Simulation summary

formula & theory & remark & base-10 logarithm of the desorption rate constant in s⁻¹ at 200 °C & base-10 logarithm of the desorption rate constant in s⁻¹ at 300 °C & base-10 logarithm of the desorption rate constant in s⁻¹ at 400 °C \\
\hline
CH3I adsorbed on Mo(111) & detailed balance with unit sticking on rev-vdW-DF2 & this method missed its lab check on binding energies & 3.2 & 5.2 & 6.5 \\
SiI3OCH(CH3)2 adsorbed on Si-terminated C54-TiSi2(111) & detailed balance with unit sticking on r²SCAN+rVV10//rev-vdW-DF2 & the same calculation in rev-vdW-DF2 missed its lab check on binding energies & 10.3 & 11.6 & 12.5 \\
c-[CH$_2$CH$_2$CH$_2$CH$_2$CH$_2$] adsorbed on NiSi$_2$(111) with Si termination & detailed balance with unit sticking on r²SCAN+rVV10//rev-vdW-DF2 & the same calculation in rev-vdW-DF2 missed its lab check on binding energies & 11.9 & 12.5 & 12.9 \\
Cl atom adsorbed on the Si-terminated Mo$_3$Si(110) surface & detailed balance with unit sticking on r²SCAN+rVV10//rev-vdW-DF2 & the same calculation in rev-vdW-DF2 missed its lab check on binding energies & -21.1 & -14.9 & -10.6 \\
WBr5 on tetragonal WSi2(112) with Si termination & detailed balance with unit sticking on optB88-vdW//rev-vdW-DF2 & the same calculation in rev-vdW-DF2 missed its lab check on binding energies & -16.9 & -10.8 & -6.6 \\
NiCp2 adsorbed on Ni/Si-terminated NiSi(111) & detailed balance with unit sticking on optB88-vdW//rev-vdW-DF2 & the same calculation in rev-vdW-DF2 missed its lab check on binding energies & -0.8 & 2.6 & 5.0 \\
Al(C2H5)2(EtCp) adsorbed on Al/Co-terminated CoAl(110) & detailed balance with unit sticking on r²SCAN+rVV10//rev-vdW-DF2 & the same calculation in rev-vdW-DF2 missed its lab check on binding energies; the slab's lower magnetic state isn't used & -17.2 & -10.5 & -5.8 \\
CH$_2$NH/W(110) adsorption system & detailed balance with unit sticking on rev-vdW-DF2 & this method missed its lab check on binding energies & -12.0 & -6.9 & -3.3 \\
PF$_3$ on Mo/N-terminated β-Mo$_2$N(001) & detailed balance with unit sticking on optB88-vdW//rev-vdW-DF2 & the same calculation in rev-vdW-DF2 missed its lab check on binding energies; some starts fell apart, so it may be short-lived & 1.4 & 4.0 & 5.8 \\
NH$_3$/Ir(211) adsorption system & detailed balance with unit sticking on optB88-vdW//rev-vdW-DF2 & the same calculation in rev-vdW-DF2 missed its lab check on binding energies & 1.3 & 3.7 & 5.4 \\
RuF3 on CsCl-type RuSi(110) terminated by both Ru and Si & detailed balance with unit sticking on RPBE//rev-vdW-DF2 & the same calculation in rev-vdW-DF2 missed its lab check on binding energies & -8.3 & -3.4 & -0.1 \\
adsorbed CH$_3$NCCH$_2$ on Si-terminated CoSi$_2$(111) & detailed balance with unit sticking on RPBE//rev-vdW-DF2 & the same calculation in rev-vdW-DF2 missed its lab check on binding energies & 5.0 & 7.4 & 9.0 \\